First-principles data

At the PBE+D3(BJ) level, an isolated sheet of NbMoSe4 in Pmmn (2L) shows a cleavage energy Ecl of 0.62 J/m².
According to PBE+D3(BJ), an isolated sheet of Sc4COCl4 in P2/m (1 layer thick) has a cleavage energy Ecl of 0.31 J/m².
At the LDA level, an isolated sheet of CdCl2 in R-3m (3L) shows a cleavage energy Ecl of 0.14 J/m².
At the SevenNet-0+D3(BJ) (machine-learned potential) level, an isolated sheet of BiSbS3 in P21/m (2L) shows a cleavage energy Ecl of 0.38 J/m².
According to LDA, an isolated sheet of SnSSe in P3m1 (3L) has a cleavage energy Ecl of 0.19 J/m².
At the LDA level, a sheet of BN in P-6m2 (4 layers) shows a cleavage energy Ecl of 0.16 J/m².
According to PBE+D3(BJ), an isolated sheet of CuI-V (3L) has a cleavage energy Ecl of 0.37 J/m².
According to MACE-MPA-0+D3(BJ) (machine-learned potential), an isolated sheet of WSTe in Cm (2L) has a cleavage energy Ecl of 0.57 J/m².